Calculated properties

According to DFT (PBEsol), TaNbMn intermetallic [No. 74] has a bulk modulus of 214 GPa.